Simulation summary

crystal; space group; functional; C44 [GPa]; C55 [GPa]; C66 [GPa]
Cr1 Ir3; #59; r2SCAN; 184; 130; 138